Computed values

We ran r2SCAN+SOC on Ca4Hf4O11 (space group Pm) (remark: The undoped crystal's own electrons and holes change the coefficient by 10 μV/K or more up to 10¹⁸ per cm³ at 900 K, and the second set's often at heavier doping and lower temperature too. Those values hang on the gap, and on giving electrons and holes the same relaxation time. r2SCAN usually makes a gap too narrow. HSE06 gives these bands a gap of 1.52 eV) and found that its intrinsic S at T = 600 K (DOS scattering model) is 386 μV K⁻¹ and its intrinsic S at T = 900 K (DOS scattering model) is 280 μV K⁻¹.

When ordered Hg0.5Zn0.5Te (space group Pmn21) is calculated with HSE06+SOC, the intrinsic S at T = 600 K (DOS scattering model) is -585 μV K⁻¹ and the intrinsic S at T = 900 K (DOS scattering model) is -386 μV K⁻¹.

When Cs2SnI6 (space group Fm-3m) is calculated with HSE06+SOC, the intrinsic S at T = 600 K (DOS scattering model) is -550 μV K⁻¹ and the intrinsic S at T = 900 K (DOS scattering model) is -373 μV K⁻¹.

We ran r2SCAN+SOC on GaTe (space group R-3m) (remark: The undoped crystal's own electrons and holes change the coefficient by 10 μV/K or more up to 10¹⁸ per cm³ at 600 K and up to 10¹⁹ at 900 K, and the second set's often at heavier doping and lower temperature too. Those values, of which some even have their sign reversed, hang on the gap, and on giving electrons and holes the same relaxation time. r2SCAN usually makes a gap too narrow. HSE06 gives these bands a gap of 0.70 eV) and found that its intrinsic S at room temperature (DOS scattering model) is 288 μV K⁻¹, its intrinsic S at T = 600 K (DOS scattering model) is 115 μV K⁻¹ and its intrinsic S at T = 900 K (DOS scattering model) is 57 μV K⁻¹.

We ran HSE06+SOC on BiZnO3 (space group R3) and found that its intrinsic S at T = 900 K (DOS scattering model) is -799 μV K⁻¹.

When AgScSe2 (space group P-3m1) is calculated with r2SCAN+SOC (remark: The undoped crystal's own electrons and holes change the coefficient by 10 μV/K or more up to 10¹⁸ per cm³ at 900 K, and the second set's often at heavier doping and lower temperature too. Those values hang on the gap, and on giving electrons and holes the same relaxation time. r2SCAN usually makes a gap too narrow. HSE06 gives these bands a gap of 1.38 eV), the intrinsic S at T = 600 K (DOS scattering model) is 667 μV K⁻¹ and the intrinsic S at T = 900 K (DOS scattering model) is 434 μV K⁻¹.

We ran r2SCAN+SOC on antiperovskite Rb3AuO (remark: The undoped crystal's own electrons and holes change the coefficient by 10 μV/K or more up to 10¹⁹ per cm³ at 300 K, up to 10²⁰ at 600 K and up to 10²¹ at 900 K, and the second set's often at heavier doping and lower temperature too. Those values, of which some even have their sign reversed, hang on the gap, and on giving electrons and holes the same relaxation time. r2SCAN usually makes a gap too narrow. HSE06 gives these bands a gap of 0.94 eV) and found that its intrinsic S at room temperature (DOS scattering model) is -348 μV K⁻¹, its intrinsic S at T = 600 K (DOS scattering model) is -196 μV K⁻¹ and its intrinsic S at T = 900 K (DOS scattering model) is -150 μV K⁻¹.

We ran r2SCAN+SOC on CaCdPb (space group P-62m) (remark: The undoped crystal's own electrons and holes change the coefficient by 10 μV/K or more up to 10²⁰ per cm³ at 300 K, up to 10²¹ at 600 K and up to 10²¹ at 900 K, and the second set's often at heavier doping and lower temperature too. Those values, of which some even have their sign reversed, hang on the overlap, and on giving electrons and holes the same relaxation time. r2SCAN can close a real gap. HSE06 gives these bands no gap) and found that its intrinsic S at room temperature (DOS scattering model) is -27 μV K⁻¹, its intrinsic S at T = 600 K (DOS scattering model) is -27 μV K⁻¹ and its intrinsic S at T = 900 K (DOS scattering model) is -25 μV K⁻¹.

We ran HSE06+SOC on ZnSnSbP (space group Cc) and found that its intrinsic S at T = 600 K (DOS scattering model) is -446 μV K⁻¹ and its intrinsic S at T = 900 K (DOS scattering model) is -218 μV K⁻¹.

We ran HSE06+SOC on Ca2As (space group I4/mmm) and found that its intrinsic S at room temperature (DOS scattering model) is -646 μV K⁻¹, its intrinsic S at T = 600 K (DOS scattering model) is -361 μV K⁻¹ and its intrinsic S at T = 900 K (DOS scattering model) is -264 μV K⁻¹.

We ran r2SCAN+SOC on K2PdS2 (space group Immm) (remark: The undoped crystal's own electrons and holes change the coefficient by 10 μV/K or more up to 10¹⁸ per cm³ at 900 K, and the second set's often at heavier doping and lower temperature too. Those values hang on the gap, and on giving electrons and holes the same relaxation time. r2SCAN usually makes a gap too narrow. HSE06 gives these bands a gap of 2.24 eV) and found that its intrinsic S at T = 900 K (DOS scattering model) is -630 μV K⁻¹.

We ran HSE06+SOC on ScInSe2 (space group R3m) and found that its intrinsic S at room temperature (DOS scattering model) is 571 μV K⁻¹, its intrinsic S at T = 600 K (DOS scattering model) is 317 μV K⁻¹ and its intrinsic S at T = 900 K (DOS scattering model) is 228 μV K⁻¹.

We ran HSE06+SOC on ZnIn2Te4 (space group P-42m) and found that its intrinsic S at T = 600 K (DOS scattering model) is -538 μV K⁻¹ and its intrinsic S at T = 900 K (DOS scattering model) is -474 μV K⁻¹.

We ran r2SCAN+SOC on Ti2InC MAX phase (remark: The undoped crystal's own electrons and holes change the coefficient by 10 μV/K or more up to 10²¹ per cm³ at 300 K, up to 10²¹ at 600 K and up to 10²¹ at 900 K, and the second set's often at heavier doping and lower temperature too. Those values hang on the overlap, and on giving electrons and holes the same relaxation time. r2SCAN can close a real gap. HSE06 gives these bands no gap) and found that its intrinsic S at room temperature (DOS scattering model) is 4 μV K⁻¹, its intrinsic S at T = 600 K (DOS scattering model) is 7 μV K⁻¹ and its intrinsic S at T = 900 K (DOS scattering model) is 10 μV K⁻¹.

When NiP2Se6 (space group C2) is calculated with r2SCAN+SOC (remark: The undoped crystal's own electrons and holes change the coefficient by 10 μV/K or more up to 10¹⁸ per cm³ at 300 K, up to 10²⁰ at 600 K and up to 10²¹ at 900 K, and the second set's often at heavier doping and lower temperature too. Those values, of which some even have their sign reversed, hang on the gap, and on giving electrons and holes the same relaxation time. r2SCAN usually makes a gap too narrow. HSE06 gives these bands a gap of 0.56 eV), the intrinsic S at room temperature (DOS scattering model) is 322 μV K⁻¹, the intrinsic S at T = 600 K (DOS scattering model) is 140 μV K⁻¹ and the intrinsic S at T = 900 K (DOS scattering model) is 57 μV K⁻¹.

When Bi2O2S (space group Pnnm) is calculated with HSE06+SOC, the intrinsic S at T = 900 K (DOS scattering model) is -681 μV K⁻¹.